Simulation summary

When a Si dangling bond (backed by three O) near the interface of SiO2 on Si(001) under 1.5% biaxial tension (3.6 Å into the amorphous SiO2 from interface 2) is calculated with r²SCAN (remark: one site in one model; a lower electronic state wasn't relaxed; the same calculation in HSE06 missed its lab check), the effective Hubbard correlation energy U of the defect at charge 0 is 1.60 eV. We ran r²SCAN on Al in Fm-3m (under uniaxial tension along [110], all other stress components relaxed) and found that its true stress σ at a tensile strain of 1% is 1.08 GPa, its true stress σ at a tensile strain of 2.5% is 2.51 GPa, its true stress σ at a tensile strain of 5% is 4.44 GPa, its true stress σ at a tensile strain of 7.5% is 5.61 GPa, its true stress σ at a tensile strain of 10% is 6.13 GPa and its true stress σ at a tensile strain of 12.5% is 6.28 GPa. We ran r²SCAN on the aluminum self-interstitial (Al_i) in Al3Nb in I4/mmm (tetragonal D0_22-ordered, space group I4/mmm (No. 139)) (remark: not checked against measurements) and found that its effective defect formation energy in the stoichiometric compound at 300 °C is 3.76 eV. We ran HSE06 + Boltzmann transport with a constant mean free path on CaRhIn4 in Pmma (r2SCAN-optimized geometry with lattice parameters b < c < a) (remark: not checked against measurements) and found that its orbital magnetoresistance with the field perpendicular to the current (three-axis average, field × mean free path = 100 T nm) is 1.3 %, its orbital magnetoresistance with the field perpendicular to the current (three-axis average, field × mean free path = 1000 T nm) is 38 %, its orbital Δρ∥/ρ0 averaged over three axes at Bℓ = 100 T·nm is 0.49 % and its orbital Δρ∥/ρ0 averaged over three axes at Bℓ = 1000 T·nm is 9.6 %. We ran transition-state theory on optB88-vdW//r²SCAN+rVV10 on MoOCl4 adsorbed on a full inhibitor layer of butanal (bound by butanal → C4H7O* + ½ H2; 5.6 per nm²) on TiN (100), bare (surface cell area 1.78 nm², p = 10 Pa) (remark: not checked against measurements; each molecule is taken to wait as the bound ion; the adsorbed precursor is ionized, so this holds only at about one per cell; with estimated vibrations) and found that its common logarithm of the fraction of sites occupied by the intact molecule at equilibrium at 400 °C, disregarding reactions is -0.8. We ran BEEF-vdW on rescaled rev-vdW-DF2 geometries on Al in place of one Si atom 0.6 Å below the Si-terminated C54-TiSi2(111) surface (axes a < b < c) (remark: the same calculation in rev-vdW-DF2 missed its lab check on pure metals; the clean surface is partly reconstructed) and found that its E_f(Al_Si) with respect to solid Al and Si is 0.40 eV and its ΔE_seg (this site minus the equivalent site at 4.4 Å depth) is 0.10 eV. We ran rev-vdW-DF2//r²SCAN+rVV10 on the reaction AsH2* + H* → AsH* + H2(g) (elimination from an adsorbed fragment; the group's H leaves with the other site's H) at neighbouring atoms of two dimers in one row (Si-AsH2 and Si-H) on otherwise H-passivated Si(001)-2×1 surface (in-plane supercell area 2.36 nm²) (remark: not checked against measurements; a spin crossing wasn't calculated; its electronic state is in doubt; the path's product lies well above the lowest; the saddle may be that of another motion) and found that its reverse activation barrier measured from the adsorbed final state is 0.01 eV. We ran rev-vdW-DF2 on the reaction Ta(CH3OH)N* → TaN* + CH3OH* on N-terminated ε-TaN(10-11) (remark: this method puts whole depositions too far uphill) and found that its reaction energy for separately adsorbed reactants and products is -0.09 eV. We ran rev-vdW-DF2 on P-substituted tetragonal MoSi2(110) (one Mo site, 2.3 Å below the Mo/Si-terminated surface) (P shifts off the site during geometry optimization) (remark: this method missed its lab check on pure metals; metastable, as a structure with a displaced host atom lies lower) and found that its ΔE_sub (P from PH3(g) − 3/2 H2(g), Mo to Mo(s)) is 3.08 eV and its ΔE_seg (this site minus the equivalent site at 4.6 Å depth) is -1.07 eV. When gaseous LaF2⁻ (singlet, anion of: lanthanum difluoride) is calculated with ωB97M-V//ωB97X-D3(BJ) (remark: the ion may have a lower form), the singlet–triplet splitting ΔEST (triplet minus singlet, no ZPE) is 0.63 eV. We ran HSE06 on polar orthorhombic (Pca21) HfO2 with Ce on 37.5% of the cation sites (fully relaxed, single Hf20Ce12O64 SQS) (remark: not checked against measurements; the polar phase is strongly distorted) and found that its computed Eg (counting any defect levels) is 3.84 eV. When the reaction AlMe3 → AlMe2* + Me* (AlMe3 = trimethylaluminium) on amorphous Al2O3 with 7.2 OH per nm² (1.11 nm² cell) is calculated with optB88-vdW//r²SCAN+rVV10 (remark: r2SCAN+rVV10 missed its lab check on barriers; includes a surface proton's move; one patch of a glass that a learned potential made; other bonds change too; the slab has a lower form), the activation energy from the adsorbed state is 0.60 eV.